Computed values

Task: estimate the rev-vdW-DF2//r2SCAN+rVV10 result for the reaction Hf* + 4 F* + 3 CH3OH(g) → Hf vacancy + HfF(OCH3)3(g) + 3 HF(g) at a top Hf atom (originally bonded to 6 F; already out on the surface, 6.3 Å from its lattice site) on F-covered monoclinic HfO$_2$($\bar{1}$11), 18.3 F atoms/nm² (on a reconstructed surface, cell area 1.31 nm²) (remark: r2SCAN+rVV10 missed its lab check on which materials etch; the surface has many rebuilt forms, and lower ones may exist; the surface is metastable, as it has a lower form).
Answer: overall reaction energy per atom removed 3.25 eV